Computed values

formula  symmetry  case  method  remark  result
CuAu-ordered Ga₀.₅Al₀.₅As  P4̄m2, tetragonal  Li_{Al}, alloy with ordered site occupancies  HSE06 hybrid DFT  a further charge may be stable  highest stable charge 0.00 e; lowest stable charge -2 e
a-Ga₂O₃  -  Ga atom (neighbours O at 1.87, 1.88, 1.95 and 2.01 Å; H at 2.12 Å; nearest metal Ga at 2.63 Å; 1.9 Å from the defect) at an O vacancy holding one H (charge 0; as H on metal; the missing O was bonded to 3 Ga; nearest metals Ga at 1.7 Å, Ga at 1.9 Å, Ga at 2.1 Å, Ga at 2.8 Å and Ga at 3.1 Å)  HSE06 on r2SCAN geometries  a learned potential made the glass; this form is never the stable one in HSE06  net s spin on the atom (in its PAW sphere) 0.062 electrons; net p spin on the atom (in its PAW sphere) 0.047 electrons; net d spin on the atom (in its PAW sphere) 0.015 electrons
Zr4Al3  P6/mmm  interstitial Zr  PBEsol + transition-state theory with r2SCAN vibrations  the same calculation in r2SCAN missed its lab check on diffusion in compounds; its lowest form is Zr on Al's site plus Al interstitial; a lower path may exist  log10 of the defect's own diffusion coefficient in cm²/s at 300 °C (in the basal plane) -6.4
non-crystalline Si₃N₄ with 4.3 surface NH₂ and 4.3 surface NH per square nanometer  -  reaction N-H* + MoCl5 → N-MoCl4* + HCl at a full inhibitor layer of 1,2-ethanedithiol (bound by ethanedithiol + NH2* → C2H5S2* + NH3; 3.4 per nm²), 1.16 nm² supercell, gas pressure 10 Pa  transition-state theory on rev-vdW-DF2//r2SCAN+rVV10  not checked against measurements; its edge-sharing tetrahedra may be unusually reactive; one patch of a glass that a learned potential made; the reference layer relaxed to a lower form; the slab has a lower form; with estimated vibrations  log10 of the net rate per site in s⁻¹, ignoring competing reactions (250 °C) -14.3; log10 of the net rate per site in s⁻¹, ignoring competing reactions (400 °C) -11.6; log10 of the net rate per site in s⁻¹, ignoring competing reactions (550 °C) -9.8